Calculated properties

| Compound | Space group | Method | Net magnetic moment [μB per atom] |
|---|---|---|---|
| Sr4Zn3Ga | Pm, monoclinic | r2SCAN | 0.1 |